Calculated properties

amorphous In-Zn oxide (In:Zn = 5:1), O atom (bonded to 3 In and 1 Zn; to 3 In without the defect; 3.69 Å from the defect) at interstitial H (charge -1; as a hydroxyl; nearest metals Zn at 2.3 Å, Zn at 2.6 Å, In at 2.7 Å, In at 2.7 Å and In at 3.0 Å) | HSE06 on r2SCAN geometries (remark: such values missed their lab check; a learned potential made the glass; it may ionize in a larger cell; metals trap two of the electrons, and in HSE06 such forms are almost never as stable as charge +1; includes a lasting rearrangement of the glass) | electric quadrupole coupling constant C_Q of the O-17 nucleus: 4.40 MHz
amorphous multicomponent oxide with In, Ga and Zn cations in a mole ratio of 2:3:1, O atom (bonded to 1 In and 2 Ga; to 2 In and 2 Ga without the defect; 3.83 Å from the defect) at interstitial H (charge +1; as a hydroxyl; nearest metals Zn at 2.5 Å, Ga at 2.6 Å, In at 2.6 Å, In at 2.7 Å and In at 2.7 Å) | HSE06 on r2SCAN geometries (remark: such values missed their lab check; a learned potential made the glass) | electric quadrupole coupling constant C_Q of the O-17 nucleus: 4.97 MHz
non-crystalline In-Zn oxide of metal composition In:Zn = 2:1, O atom (bonded to 2 In and 2 Zn; 3.57 Å from the defect) at interstitial H (charge +1; as a hydroxyl; nearest metals Zn at 2.4 Å, In at 2.6 Å, In at 2.8 Å, In at 2.9 Å and In at 3.0 Å) | LAK on r2SCAN geometries (remark: such values missed their lab check; a learned potential made the glass; the structure isn't a minimum in HSE06) | electric quadrupole coupling constant C_Q of the O-17 nucleus: 1.74 MHz
amorphous In-Ga oxide (In:Ga = 1:5), O atom (bonded to 1 In and 2 Ga; 3.04 Å from the defect) (the lower in coupling of 2 such) at an O vacancy holding one H (charge -1; as H on metal; the missing O was bonded to 1 In and 2 Ga; nearest metals Ga at 1.4 Å, Ga at 1.6 Å, In at 2.4 Å, Ga at 2.8 Å and Ga at 3.4 Å) | LAK on r2SCAN geometries (remark: such values missed their lab check; a learned potential made the glass; metals trap two of the electrons, and in HSE06 such forms are almost never as stable as charge +1) | electric quadrupole coupling constant C_Q of the O-17 nucleus: 3.86 MHz
amorphous multicomponent oxide with In, Ga and Zn cations in a mole ratio of 1:2:1, O atom (bonded to 2 Ga and 2 Zn; 3.65 Å from the defect) at an O vacancy holding one H (charge +1; as H on metal; the missing O was bonded to 1 In, 1 Ga and 1 Zn; nearest metals Ga at 1.8 Å, Zn at 2.3 Å, In at 2.6 Å, Ga at 3.2 Å and Zn at 3.3 Å) | HSE06 on r2SCAN geometries (remark: such values missed their lab check; a learned potential made the glass) | electric quadrupole coupling constant C_Q of the O-17 nucleus: -2.20 MHz
amorphous multicomponent oxide with In, Ga and Zn cations in a mole ratio of 1:3:6, O atom (bonded to 2 Ga and 1 Zn at 1.84 to 1.97 Å), defect-free, quenched sample 7 | HSE06 on r2SCAN geometries (remark: such values missed their lab check; a learned potential made the glass) | electric quadrupole coupling constant C_Q of the O-17 nucleus: 5.51 MHz
non-crystalline In-Zn oxide of metal composition In:Zn = 1:5, O atom (bonded to 4 Zn; 2.93 Å from the defect) at an O vacancy holding two H (charge +2; as one H on metal and a hydroxyl; the missing O was bonded to 4 Zn; nearest metals Zn at 1.7 Å, Zn at 2.0 Å, Zn at 2.2 Å, Zn at 2.6 Å and In at 3.1 Å) | r²SCAN (remark: such values missed their lab check; a learned potential made the glass; includes a lasting rearrangement of the glass; the sign means little, as η is near 1) | electric quadrupole coupling constant C_Q of the O-17 nucleus: 2.13 MHz | EFG tensor asymmetry: 0.93
non-crystalline Ga-Zn oxide of metal composition Ga:Zn = 1:2, O atom (bonded to 1 Ga and 3 Zn at 1.84 to 2.07 Å), defect-free, quenched sample 7 | HSE06 on r2SCAN geometries (remark: such values missed their lab check; a learned potential made the glass) | electric quadrupole coupling constant C_Q of the O-17 nucleus: 2.84 MHz
amorphous multicomponent oxide with In, Ga and Zn cations in a mole ratio of 1:1:2, O atom (bonded to 2 In and 2 Zn; 2.94 Å from the defect) at an O vacancy holding two H (charge 0; as two H on metals; the missing O was bonded to 2 In and 2 Zn; nearest metals Zn at 1.8 Å, In at 2.2 Å, In at 2.4 Å, Zn at 2.6 Å and Ga at 3.3 Å) | r²SCAN (remark: such values missed their lab check; a learned potential made the glass) | electric quadrupole coupling constant C_Q of the O-17 nucleus: 2.81 MHz | EFG tensor asymmetry: 0.42
amorphous multicomponent oxide with In, Ga and Zn cations in a mole ratio of 5:1:6, O atom (bonded to 3 In and 1 Zn; 2.92 Å from the defect) at an O vacancy holding one H (charge +1; as H on metal; the missing O was bonded to 3 In and 1 Zn; nearest metals Zn at 2.0 Å, In at 2.3 Å, In at 2.4 Å, In at 2.8 Å and In at 2.8 Å) | LAK on r2SCAN geometries (remark: such values missed their lab check; a learned potential made the glass) | electric quadrupole coupling constant C_Q of the O-17 nucleus: -2.19 MHz
non-crystalline In-Zn oxide of metal composition In:Zn = 1:2, O atom (bonded to 1 In and 4 Zn; 3.12 Å from the defect) at interstitial H (charge -1; as H on metal; nearest metals Zn at 1.6 Å, Zn at 1.7 Å, In at 2.8 Å, Zn at 2.8 Å and Zn at 3.3 Å) | r²SCAN (remark: such values missed their lab check; a learned potential made the glass; usually not the lowest form at this charge) | electric quadrupole coupling constant C_Q of the O-17 nucleus: 2.75 MHz | EFG tensor asymmetry: 0.39
amorphous In-Ga oxide (In:Ga = 1:2), O atom (bonded to 2 In and 1 Ga; 3.92 Å from the defect) at interstitial H (charge +1; as a hydroxyl; nearest metals Ga at 2.3 Å, Ga at 2.4 Å, In at 2.5 Å, Ga at 3.0 Å and In at 3.0 Å) | HSE06 on r2SCAN geometries (remark: such values missed their lab check; a learned potential made the glass; the sign means little, as η is near 1) | electric quadrupole coupling constant C_Q of the O-17 nucleus: 4.44 MHz